Interstitial Cu in β-Ga2O3 [C2/m] was studied in HSE06 (remark: a lower state may be missing; a charge may not be stable; the carriers may be the host's own; this method missed its lab check), where its most positive stable charge state equals 3 e.
Within DD-RSH-CAM, F on O's site in WO3 [P21/c] (on the 4e site with 2 W neighbours at a mean 1.91 Å) (remark: a further charge may be stable; this method missed its lab check) is found to have a most positive stable charge state of 1 e and a minimum stable charge state of 0.00 e.
Moᵢ in indium aluminum nitride InAl₇N₈ [#8] (alloy with an ordered atomic arrangement) was studied in DD-RSH-CAM (remark: a lower state may be missing; a further charge may be stable; a charge may not be stable; this method missed its lab check), where its most positive stable charge state equals 5 e.
Within r2SCAN+rVV10 with HSE06 band edges, Cuᵢ in Ge₄Se₃S [#2] (alloy with an ordered atomic arrangement) (remark: a lower state may be missing) is found to have a most positive stable charge state of 1 e and a minimum stable charge state of 0.00 e.
Within DD-RSH-CAM, Y_Hf in hafnium zirconium oxide HfZrO₄ [#2] (alloy with an ordered atomic arrangement) (remark: this method missed its lab check) is found to have a most positive stable charge state of 1 e and a minimum stable charge state of -1 e.
Within DD-RSH-CAM, Ta_Al in α-AlF₃ is found to have a most positive stable charge state of 2 e and a minimum stable charge state of -2 e.
Y_Zn in zinc indium gallium oxide ZnInGaO₄ [#160] was studied in DD-RSH-CAM (remark: a further charge may be stable; this method missed its lab check), where its most positive stable charge state equals 1 e and its minimum stable charge state equals 0.00 e.
Agᵢ in 4H-SiC [#186] was studied in DD-RSH-CAM (remark: a lower state may be missing; this method missed its lab check), where its most positive stable charge state equals 2 e and its minimum stable charge state equals 0.00 e.
As_O in monoclinic ZrO₂ [#14] (4e site, 3 Zr + 1 O neighbors, mean distance 2.21 Å) was studied in DD-RSH-CAM (remark: a further charge may be stable; this method missed its lab check), where its most positive stable charge state equals 5 e and its minimum stable charge state equals -1 e.
Bᵢ in normal spinel MgAl₂O₄ was studied in r2SCAN with HSE06 band edges (remark: a lower state may be missing; a further charge may be stable), where its most positive stable charge state equals 3 e.
Within r2SCAN+rVV10 with HSE06 band edges, interstitial Si in rhombohedral Sb2Te3 [R-3m] (remark: a further charge may be stable; a lower state may be missing; this method missed its lab check) is found to have a most positive stable charge state of 2 e and a minimum stable charge state of 0.00 e.
Within HSE06, Re_W in 2H-WSe₂ is found to have a most positive stable charge state of 1 e.
Within dielectric-dependent range-separated hybrid r2SCAN, a single hydrogen atom adsorbed on a suspended SnO monolayer is found to have a maximum stable charge state of 1 e and a lowest stable charge state of -1 e.
Ag_Si in alpha-Si₃N₄ [#159] (substitutional on Wyckoff letter c (multiplicity 6), nitrogen coordination number 4, mean neighbour distance 1.74 Å) was studied in r2SCAN with HSE06 band edges, where its most positive stable charge state equals 1 e and its minimum stable charge state equals -3 e.
Within HSE06, Ga on Si's site in diamond cubic Si [Fd-3m] (remark: a further charge may be stable; not checked against measurements) is found to have a most positive stable charge state of 0.00 e and a minimum stable charge state of -1 e.
Auᵢ in α-quartz SiO₂ [#154] was studied in r2SCAN with HSE06 band edges (remark: a lower state may be missing; the carriers may be the host's own; a charge may not be stable; a further charge may be stable), where its most positive stable charge state equals 2 e.